DFT results

crystal & system & method & remark & result \\
\hline
MoO$_2$Cl$_2$* → MoOCl$_2$* + O* on the Si-terminated tetragonal MoSi$_2$(112) surface with 6.5 CH$_3$/nm² preadsorbed & 1.24 nm² surface supercell & harmonic transition-state theory on RPBE//rev-vdW-DF2 & the layer has a lower arrangement that the search missed; the surface itself rearranges; the layer rearranges into a higher form than its reference, and a lower one may exist; may include a further rebuilding of the surface; may be too fast, as any rise to the separated fragments isn't counted & log10 of the reactive sticking coefficient at 300 °C, neglecting site blocking by the layer -11.5 \\
elementary step Si$_3$H$_8$* → SiH$_3$SiHSiH$_3$* + H* on the Si termination of tetragonal WSi$_2$(112) at 8.0 nm⁻² Cl precoverage & 1.24 nm² surface supercell & harmonic transition-state theory on optB88-vdW//rev-vdW-DF2 & the same calculation in rev-vdW-DF2 missed its lab check on clean surfaces' barriers; the layer has a lower arrangement that the search missed; the surface itself rearranges; counts from the reactant's rearranged layer; the top may be too high, as its layer is in a higher form than the reactant's; may include a further rebuilding of the surface & log10 of the reactive sticking coefficient at 300 °C, neglecting site blocking by the layer -14.3 \\
conversion of adsorbed CH$_3$CH$_2$OH to adsorbed CH$_2$CH$_2$OH plus adsorbed hydrogen on Ru(0001) covered beforehand by 1.3 DMBD per nm² & 1.59 nm² cell, dmbd: 2,3-dimethylbutadiene & harmonic transition-state theory on r²SCAN+rVV10//rev-vdW-DF2 & the same calculation in rev-vdW-DF2 missed its lab check on clean surfaces' barriers; any barrier to entering the layer is left out & log10 of the reactive sticking coefficient at 300 °C, neglecting site blocking by the layer -1.5 \\
the reaction Co(CO)3(NO)* → Co(CO)2(NO)* + CO* on Co/Si-terminated CoSi(100) precovered with 6.8 Cl per nm² & 1.17 nm² cell & harmonic transition-state theory on optB88-vdW//rev-vdW-DF2 & the same calculation in rev-vdW-DF2 missed its lab check on clean surfaces' barriers; the surface itself rearranges; the layer rearranges into a higher form than its reference, and a lower one may exist; may be too fast, as any rise to the separated fragments isn't counted & log10 of the reactive sticking coefficient at 300 °C, neglecting site blocking by the layer -3.1 \\
reaction Rh(acac)(cod)* → Rh(acac)* + cod* on Rh(111) precovered with 23.5 B per nm² & 1.57 nm² cell, acac: acetylacetonate, cod: 1,5-cyclooctadiene & harmonic transition-state theory on rev-vdW-DF2 & this method missed its lab check on clean surfaces' barriers; the layer has a lower arrangement that the search missed; the barrier may be far too high, as the path may not begin at the reactant's lowest pose; the surface itself rearranges; the layer rearranges into a higher form than its reference, and a lower one may exist; the search may have missed a lower arrangement of the layer; the path may rise further; only an estimate, as no saddle converged; may be too fast, as any rise to the separated fragments isn't counted & log10 of the reaction probability per gas-surface collision at 300 °C 0.0 \\
Al(CH$_3$)$_3$(a) → Al(CH$_3$)$_2$(a) + CH$_3$(a) on Mo(321) precovered with 3.6 × 10¹⁴ N(CH$_3$)$_2$/cm² & 1.11 nm² surface supercell & harmonic transition-state theory on rev-vdW-DF2 & this method missed its lab check on clean surfaces' barriers; the layer rearranges into a higher form than its reference, and a lower one may exist; may be too fast, as any rise to the separated fragments isn't counted & log10 of the reactive sticking coefficient at 300 °C, neglecting site blocking by the layer -2.8 \\
the reaction SiH3Cl* → SiH3* + Cl* on Si-terminated CoSi2(111) precovered with 3.4 (EtCp) per nm² & 1.49 nm² cell & harmonic transition-state theory on RPBE//rev-vdW-DF2 & the layer has a lower arrangement that the search missed; no saddle, and the path may rise further & log10 of the reactive sticking coefficient at 300 °C, neglecting site blocking by the layer -28.5 \\
reaction Ni(CH2CHCH2)(Cp)* → Ni(CH2CHCH)(Cp)* + H* on Ni/Si-terminated NiSi(111) precovered with 2.6 H per nm² & 1.16 nm² surface supercell & harmonic transition-state theory on optB88-vdW//rev-vdW-DF2 & the same calculation in rev-vdW-DF2 missed its lab check on clean surfaces' barriers; the surface itself rearranges; the layer rearranges into a higher form than its reference, and a lower one may exist; may be too fast, as any rise to the separated fragments isn't counted & log10 of the reactive sticking coefficient at 300 °C, neglecting site blocking by the layer -4.4 \\
reaction IrCp(CO)2* → Ir(cyclo[CCHCHCHCH])(CO)2* + H* on Ir(100) & - & harmonic transition-state theory on RPBE//rev-vdW-DF2 & it probably has a faster way to split & log10 of the reaction probability per gas-surface collision at 300 °C 0.0 \\
reaction TiCpCl3* → TiCl3* + (Cp)* on Al-terminated γ-TiAl(110) precovered with 6.6 H per nm² & 1.37 nm² surface supercell & harmonic transition-state theory on RPBE//rev-vdW-DF2 & counts from the reactant's rearranged layer; the top may be too high, as its layer is in a higher form than the reactant's; DFT didn't follow the whole path; may be too fast, as any rise to the separated fragments isn't counted & log10 of the reactive sticking coefficient at 300 °C, neglecting site blocking by the layer -10.9 \\
the reaction SiH3N(CH3)2* → SiH2N(CH3)2* + H* on Si-terminated Mo3Si(110) precovered with 8.9 Cl per nm² & 1.35 nm² cell & harmonic transition-state theory on RPBE//rev-vdW-DF2 & the layer rearranges into a higher form than its reference, and a lower one may exist; may be too fast, as any rise to the separated fragments isn't counted & log10 of the reactive sticking coefficient at 300 °C, neglecting site blocking by the layer -31.4 \\
reaction Al(C2H5)2(hfac)* → Al(C2H5)2* + hfac* on Al/Cu-terminated θ-CuAl2(101) & hfac: hexafluoroacetylacetonate & harmonic transition-state theory on RPBE//rev-vdW-DF2 & the path may rise further; only an estimate, as no saddle converged & log10 of the reaction probability per gas-surface collision at 300 °C -19.3 \\
F elimination from adsorbed PtF$_6$ to adsorbed PtF$_5$ on Si-terminated PtSi(011) (lattice axes b < a < c) carrying 5.7 Cl/nm² & 1.58 nm² surface supercell & harmonic transition-state theory on rev-vdW-DF2 & this method missed its lab check on clean surfaces' barriers; the surface itself rearranges; the layer rearranges into a higher form than its reference, and a lower one may exist; any barrier to entering the layer is left out; no saddle, as the path falls straight to the products; may be too fast, as any rise to the separated fragments isn't counted; further bonds break past the saddle & log10 of the reactive sticking coefficient at 300 °C, neglecting site blocking by the layer 0.0 \\
the reaction SiH4* → SiH3* + H* on Si-terminated MnP-type RhSi(011) (axes b < a < c) precovered with 8.8 Cl per nm² & 1.58 nm² cell & harmonic transition-state theory on RPBE//rev-vdW-DF2 & any barrier to entering the layer is left out; the saddle is mainly another motion than the bond's breaking & log10 of the reactive sticking coefficient at 300 °C, neglecting site blocking by the layer -14.5 \\
surface reaction Si$_3$H$_8$* → SiH$_3$SiH$_2$SiH$_2$* + H* on CsCl-type RuSi (110), Ru/Si-terminated, carrying 7.2 Cl per nm² beforehand & 0.97 nm² surface supercell & harmonic transition-state theory on optB88-vdW//rev-vdW-DF2 & the same calculation in rev-vdW-DF2 missed its lab check on clean surfaces' barriers; the barrier may be too high, as the path starts above the reactants' lowest state; the saddle has no imaginary mode on a rigid slab; the surface itself rearranges; the layer rearranges into a higher form than its reference, and a lower one may exist; any barrier to entering the layer is left out; the saddle is mainly another motion than the bond's breaking & log10 of the reactive sticking coefficient at 300 °C, neglecting site blocking by the layer 0.0 \\
Cl loss from SiH$_2$Cl$_2$* to give SiH$_2$Cl* and Cl* on the Si-terminated (10$\bar{1}$2) facet of NbSi$_2$ already carrying 16.3 F adatoms per nm² & 1.53 nm² surface supercell & harmonic transition-state theory on RPBE//rev-vdW-DF2 & the layer has a lower arrangement that the search missed; the barrier may be far too high, as the path may not begin at the reactant's lowest pose; the surface itself rearranges; counts from the reactant's rearranged layer; the top may be too high, as its layer is in a higher form than the reactant's; may include a further rebuilding of the surface & log10 of the reactive sticking coefficient at 300 °C, neglecting site blocking by the layer -60.2 \\